Computed values

BiLi₂K (Pmmn, orthorhombic) by r2SCAN -> effective mass of electrons 0.16 mₑ
Hg₃GeSe₄ (C2, monoclinic) by HSE06+D3(BJ) (remark: doubtful) -> effective mass of electrons 0.54 mₑ
ordered Ga₂S₂Te₀.₅Se₀.₅ (Imm2, orthorhombic) by r2SCAN+D3(BJ) -> effective mass of electrons 0.45 mₑ
BiIn₂SbO₈ (Immm, orthorhombic) by r2SCAN -> effective mass of electrons 0.16 mₑ